Simulation summary

## ScHfGa4 (Immm)
r²SCAN results
unscreened plasma energy of free electrons: 4.68 eV
least unscreened plasma energy over polarisations: 3.51 eV
lowest plasmon: 15.66 eV
sunlight absorbed by an opaque piece: 42 %
daylight through a 10 nm film: 21 %
width of hyperbolic range: 0.00 eV

## colusite Cu13Ge3WS16
r²SCAN results
unscreened plasma energy of free electrons: 1.38 eV
lowest plasmon: 19.45 eV
sunlight absorbed by an opaque piece: 70 %
daylight through a 10 nm film: 44 %
mean interband ε2 from 800 to 2500 nm: 1.6

## Zn2Cu3Ba (P6/mmm)
r²SCAN results
unscreened plasma energy of free electrons: 5.88 eV
least unscreened plasma energy over polarisations: 4.65 eV
lowest plasmon: 9.67 eV
plasmonic quality −ε1/ε2 at 633 nm: 1.5
sunlight absorbed by an opaque piece: 29 %
daylight through a 10 nm film: 46 %

## Rh3Ca (C2/m)
r²SCAN results
unscreened plasma energy of free electrons: 3.18 eV
least unscreened plasma energy over polarisations: 2.16 eV
lowest plasmon: 9.85 eV
plasmonic quality −ε1/ε2 at 633 nm: 0.55
sunlight absorbed by an opaque piece: 30 %
daylight through a 10 nm film: 18 %

## RuYLa2 (Cmcm)
r²SCAN results
unscreened plasma energy of free electrons: 2.86 eV
least unscreened plasma energy over polarisations: 1.92 eV
lowest plasmon: 10.63 eV
sunlight absorbed by an opaque piece: 40 %
daylight through a 10 nm film: 21 %
width of hyperbolic range: 0.00 eV

## IrMg2Si2 (P4/mbm)
r²SCAN results
unscreened plasma energy of free electrons: 3.99 eV
least unscreened plasma energy over polarisations: 3.48 eV
lowest plasmon: 16.88 eV
interband onset: 0.76 eV
sunlight absorbed by an opaque piece: 56 %
daylight through a 10 nm film: 32 %

## Zn2Pt3Y (P6/mmm)
r²SCAN results
unscreened plasma energy of free electrons: 5.00 eV
least unscreened plasma energy over polarisations: 3.73 eV
lowest plasmon: 12.58 eV
plasmonic quality −ε1/ε2 at 633 nm: 0.03
sunlight absorbed by an opaque piece: 36 %
daylight through a 10 nm film: 22 %

## mitrofanovite Pt3Te4
r2SCAN+rVV10 results
unscreened plasma energy of free electrons: 4.47 eV
least unscreened plasma energy over polarisations: 3.08 eV
lowest plasmon: 19.56 eV
plasmonic quality −ε1/ε2 at 633 nm: 0.27
sunlight absorbed by an opaque piece: 35 %
daylight through a 10 nm film: 19 %

## PdRu3Y4 (P4/mmm)
r²SCAN results
unscreened plasma energy of free electrons: 5.27 eV
least unscreened plasma energy over polarisations: 5.20 eV
lowest plasmon: 11.31 eV
plasmonic quality −ε1/ε2 at 633 nm: 0.23
sunlight absorbed by an opaque piece: 41 %
daylight through a 10 nm film: 35 %

## ZnAuNb4C2 (P-6m2)
r²SCAN results
unscreened plasma energy of free electrons: 3.71 eV
least unscreened plasma energy over polarisations: 3.29 eV
lowest plasmon: 17.32 eV
sunlight absorbed by an opaque piece: 44 %
daylight through a 10 nm film: 22 %
width of hyperbolic range: 0.00 eV

## BiLa4AsTe2 (P2/m)
r2SCAN+rVV10 results
unscreened plasma energy of free electrons: 3.35 eV
least unscreened plasma energy over polarisations: 3.22 eV
lowest plasmon: 1.25 eV
width of clear window above plasmon: 0.00 eV
sunlight absorbed by an opaque piece: 64 %
daylight through a 10 nm film: 53 %

## SnIn4Ag3Sr2 (P-4m2)
r²SCAN results
unscreened plasma energy of free electrons: 4.80 eV
least unscreened plasma energy over polarisations: 3.80 eV
lowest plasmon: 10.82 eV
plasmonic quality −ε1/ε2 at 633 nm: 0.23
sunlight absorbed by an opaque piece: 37 %
daylight through a 10 nm film: 25 %